Compound & Symmetry & System & Theory & Remark & Result \\
\hline
uncovered (0001) face of titanium & - & surface Ti atom (bonded to H and 9 Ti; level with the adsorbate-free surface's top heavy atom; one of 2 alike) beside the adsorbed product of the step N2H4 → NHNH2* + H* (N2H4 dissociates at a bond to H), coverage 0.84 per nm² & r²SCAN ΔSCF on r²SCAN+rVV10 geometries & its lab check passed, but had no case like this; the product may have lower forms & Ti 2p3/2 binding energy (referenced to the Fermi level, calibrated to one measured line) 453.70 eV; Ti 2p3/2 chemical shift referenced to the substrate's own Ti 2p3/2 line -0.02 eV; ΔBE_initial(Ti 2p3/2) vs. substrate peak 0.12 eV; final-state term of ΔEB(Ti 2p3/2) relative to the substrate peak -0.14 eV \\
alpha-Ge & - & interstitial vanadium, at the measured lattice, charge +1, spin 2, about Td symmetry, nucleus: Ge with 4 Ge at 2.44 to 2.45 Å, 6.19 Å from the atom with the most spin, mean of 12 alike & PBEsol on HSE06 geometries & not a gapped ground state in this method & atomic spin population (Voronoi partitioning) 0.008 electrons \\
ZrC & Fm-3m, #225 & substitutional Ge impurity at the Zr site & r²SCAN & - & net Bader charge of germanium 1.29 e; magnetic moment on the Ge atom 0 μB; defect relaxation volume -2.8 Å^3; nearest Ge–C separation 2.15 Å \\
hydrolytic Si–O bond scission by water alone in aqueous Si(OH)3-OTi(OH)3 (a molecular model of titanium silicate) & - & 3 further explicit waters, in pure water, associative path & ωB97M-V/C-PCM//B3LYP-D4 & this method missed its lab check; the change with temperature is unreliable; the metal has fewer neighbors than in many solids, so may react far more easily than its film; the metal may hold too few waters; forms with a further bridge, which can be much lower, were left out & log10 of the Eyring rate constant per bond (s⁻¹) in pure water at 80 °C 2.1; log10 of the Eyring rate constant per bond (s⁻¹) in pure water at 160 °C 3.4 \\
amorphous multicomponent oxide with In, Ga and Zn cations in a mole ratio of 1:3:6 & - & O atom (bonded to 1 In, 1 Ga and 2 Zn; to 1 Ga and 3 Zn without the defect; 3.67 Å from the defect) at interstitial H (charge +1; as a hydroxyl; nearest metals Zn at 2.4 Å, Zn at 2.4 Å, Zn at 2.5 Å, Ga at 2.6 Å and Zn at 2.6 Å) & r²SCAN & such values missed their lab check; a learned potential made the glass & nuclear quadrupole coupling constant C_Q of ¹⁷O 4.14 MHz; electric field gradient asymmetry parameter 0.16 \\
beta-Ga2O3 & C2/m, #12 & complex of a substitutional Li impurity at the Ga site and a substitutional S impurity at the O site, charge -1, spin 1/2, on the Ga site with 4 O at a mean 1.84 Å and the O site with 3 Ga at a mean 1.91 Å, about Cs symmetry, nucleus: Ga with 4 O at 1.83 to 1.87 Å, 3.29 Å from the atom with the most spin, mean of 2 alike & HSE06 & this charge is never the stable one; the isotropic part lacks core polarization & ⁶⁹Ga principal hyperfine coupling constant (smallest in magnitude) -11.1 MHz; middle principal value of A(⁶⁹Ga) by magnitude -11.9 MHz; principal value of A(⁶⁹Ga) with the greatest magnitude -12.2 MHz \\
Ni3Si & Pm-3m, #221 & interstitial Br, Br takes a site of Si and pushes that atom out, under 1 bar each of HBr and H2, if no compound forms & r²SCAN+rVV10 on rescaled r²SCAN geometries & not checked against measurements; the small cell strains the interstitial, raising its energy & log10 of the bromine solubility (atoms per host atom) at 100 °C -116.0; log10 of the bromine solubility (atoms per host atom) at 400 °C -66.1; log10 of the bromine solubility (atoms per host atom) at 800 °C -42.9 \\
dissociation step Zn(C2H5)(a) → Zn(a) + C2H5(a) on platinum (111) & - & - & RPBE//rev-vdW-DF2 & this method puts whole depositions too far uphill & reaction energy with each species adsorbed separately 0.09 eV \\
bare InP(110) & - & C atom (bonded to 3 H and C; one of 2 alike) of intact adsorbed acetylacetone (enol), coverage 0.68 per nm² & PBEsol ΔSCF on r²SCAN+rVV10 geometries & not checked against measurements & core-level C 1s binding-energy shift relative to C bonded to 3 H and C in gaseous Hacac, a mean over 2 such atoms -0.68 eV \\
non-crystalline In-Zn oxide of metal composition In:Zn = 5:1 & - & H atom (neighbours Zn at 1.79 Å (which has 4 O), In at 2.03 Å (4 O); nearest O at 2.67 and 2.70 Å) at an O vacancy with one H 2.6 Å away (charge 0; as H on metal; the missing O was bonded to 3 In; the metals nearest to the vacant site are In at 2.0 Å, In at 2.1 Å, In at 2.3 Å, Zn at 3.3 Å and Zn at 3.3 Å) & LAK on r²SCAN geometries & not checked against measurements; a learned potential made the glass; it may ionize in a larger cell; this form is never the stable one in HSE06 & ¹H isotropic hyperfine coupling constant 33.6 MHz; A_min(¹H) (hyperfine principal value of smallest magnitude) 32.3 MHz; middle eigenvalue of the ¹H hyperfine matrix (ordered by magnitude) 32.6 MHz; ¹H HFCC (largest-magnitude principal component) 35.9 MHz \\
Al3Ir & P63/mmc, #194 & - & RPBE on rescaled r²SCAN geometries & not checked against measurements & bulk Sharvin conductance per unit area in the [2-1-10] direction at room temperature 0.259 ×10¹⁵ S/m² \\
wurtzite GaN & P63mc, #186 & complex of a substitutional B impurity at the Ga site and interstitial Be, charge +2, Cs symmetry, local vibrational mode: the 11th highest of 13, in a phonon gap & r²SCAN & - & fractional contribution of the defect's boron atom to the kinetic energy of the mode 0.32; fractional contribution to the kinetic energy of the mode from one nitrogen atom located 1.46 Å from the defect boron 0.13; fractional contribution to the kinetic energy of the mode from one nitrogen atom located 1.56 Å from the defect boron 0.13; fractional contribution to the kinetic energy of the mode from one nitrogen atom located 1.55 Å from the defect boron 0.11; fractional contribution of the defect's beryllium atom to the kinetic energy of the mode 0.06; fractional contribution to the kinetic energy of the mode from one nitrogen atom located 1.80 Å from the defect beryllium 0.06 \\
monoclinic HfO2 & - & complex of a substitutional Mg impurity at the Hf site and a substitutional W impurity at the Hf site, charge +1, spin 1/2, about C1 symmetry & HSE06 & this charge is never the stable one & total spin population on the Hf atoms -0.02 electrons; total spin population on the Mg atoms 0.00 electrons; total spin population on the O atoms 1.03 electrons; total spin population on the W atoms 0.00 electrons \\
Si & Fd-3m, #227 & ordered alloy with tellurium at a site fraction x = 1/16 on the silicon sublattice, neutral Si15Te cell of symmetry R3m, in tension along [111], other stresses relaxed & r²SCAN & the cell distorts with no load, and only one orientation of that was followed; a metastable form, as the cell has a lower one with no load & strain energy at 15% tensile strain 182.9 meV/atom; strain energy at 16.2% tensile strain 208.0 meV/atom; strain energy at 16.9% tensile strain 220.5 meV/atom; strain energy at 17.2% tensile strain 226.6 meV/atom; strain energy at 17.5% tensile strain 232.4 meV/atom \\
non-crystalline In-Zn oxide of metal composition In:Zn = 2:1 & - & In atom (neighbours O at 2.08, 2.15, 2.19, 2.25 and 2.61 Å; H at 1.82 Å; nearest metal In at 3.04 Å; 1.82 Å from the defect) at interstitial H (charge -1; as H on metal; nearest metals In at 1.8 Å, In at 1.9 Å, Zn at 2.6 Å, In at 3.2 Å and Zn at 3.5 Å) & r²SCAN & not checked against measurements; a learned potential made the glass; usually not the lowest form at this charge; without the cell's charged background, about 0.2 eV higher per unit of positive charge; with the core hole its sign may differ & initial-state ΔBE(In 1s) vs. the In mean in the defect-free film 0.28 eV; change in the atom's initial-state In 1s binding energy on introducing the defect 0.19 eV \\
bare zinc-blende ZnS(110) & - & etch step Br2(g) → Br (on 1 S) + Br (on 2 Zn) (Br2 breaking its Br-Br bond), 1.22 nm² cell & r²SCAN+rVV10 & - & Br-Br distance at the transition state, a bond that the reaction breaks 3.85 Å; lower-bound estimate of the imaginary harmonic frequency at the transition state 46 cm^-1 \\